Computed values

Within r²SCAN+U+rVV10, CsAgMn2Cl6 (space group C2/c) is found to have a field gradient Vzz (Cs) of -2.75 ×10²¹ V/m², a field gradient's asymmetry (Cs) of 0.83, a quadrupole coupling size (Cs) of 0.228 MHz, a highest NQR line (Cs) of 0.045 MHz, a field gradient Vzz (Ag) of -6.70 ×10²¹ V/m² and a field gradient's asymmetry (Ag) of 0.35.